When LiBaGe2 (Pnma) (r2SCAN-relaxed structure, b < a < c) is calculated with DFT-HSE06, the Sharvin conductance per unit area through the (001) plane is 0.0588 ×10¹⁵ S/m², the Sharvin conductance per unit area through the (100) plane is 0.272 ×10¹⁵ S/m², the Sharvin conductance per unit area through the (010) plane is 0.232 ×10¹⁵ S/m², the Sharvin conductance per unit area through the (110) plane is 0.227 ×10¹⁵ S/m², the Sharvin conductance per unit area through the (101) plane is 0.231 ×10¹⁵ S/m² and the Sharvin conductance per unit area through the (011) plane is 0.217 ×10¹⁵ S/m².
We ran DFT-HSE06 on two H trapped at one O vacancy in amorphous In–Zn–O with an In:Zn cation ratio of 1:1 (remark: a learned potential made the glass; not checked against measurements) and found that its standard deviation over sites of the lowest single-hop migration barrier for H moving between metal atoms, charge state 0 is 0.16 eV.
When the reaction Hf-O + NH3 → Hf-NH2 + H-O of one molecule with one Hf-O bond in non-crystalline HfO2 (at one 2.2 Å bond picked as typical, with the attacked Hf bonded to 6 O, and the leaving O to 4 Hf at angles of 99°, 102° and 105° to the bond, before the molecule comes) is calculated with r2SCAN+rVV10 (remark: a learned potential made the glass), the Bader effective charge of the Hf being attacked is 2.64 e and the q_Bader(leaving O) is -1.34 e.
When the gas-phase EI fragmentation HfClBr + e⁻ → [HfBr]⁺ + Cl + 2e⁻ is calculated with PBE0-D3(BJ)//ωB97X-D3(BJ) (remark: not checked against measurements), the thermochemical reaction threshold ΔE(0 K) is 12.13 eV.
When body-centered cubic Mo(110) covered by a thin melt-quenched Al2O3 overlayer (layer atom density 49 per nm², sample mean (N = 2), simulation cell area 112 Å²) is calculated with LAK + Boltzmann transport (remark: the same calculation in r2SCAN missed its lab check; a learned potential made the layer), the degree of diffuse electron scattering, 1 - p (0 when purely specular) is 0.644, the ⟨Δρ·d⟩ per surface, average over current directions, thick film is 7.01 μΩ cm nm, the excess resistivity × film thickness per surface, thick-film limit, for current flow along [001] is 8.08 μΩ cm nm and the excess resistivity × film thickness per surface, thick-film limit, for current flow along [1-10] is 5.94 μΩ cm nm.
We ran ωB97M-V//ωB97X-D3(BJ) on gaseous Si(iBu)Cl2 (name: dichloro(isobutyl)silicon) (remark: not checked against measurements) and found that its vertical ionization energy is 8.01 eV, its adiabatic ionization potential is 6.80 eV, its electron affinity at the fixed neutral geometry is 1.35 eV and its E(neutral) − E(anion) at the anion's equilibrium geometry is 2.98 eV.
When wurtzite AlN with Hf on 6.25% of the cation sites and compensating vacancies on 2.08% of the cation sites ((0001) film at -1% biaxial strain, one quasi-random Al44Hf3N48 cell) is calculated with r2SCAN+rVV10, the volume per cation is 21.02 Å^3, the c/a axial ratio is 1.618, the ū (cell-averaged internal parameter) is 0.3826 and the mean in-plane stress (tensile positive) is -4.5 GPa.
We ran r2SCAN+rVV10//rev-vdW-DF2 on Hhfac adsorbed on Al-terminated θ-CuAl2(001) (Hhfac: hexafluoroacetylacetone (enol)) (remark: the same calculation in rev-vdW-DF2 missed its lab check) and found that its ΔE_ads (negative for stable adsorption) is -3.26 eV and its formation energy with H2O(g), CH4(g), HF(g) and H2(g) as reference species is 7.30 eV.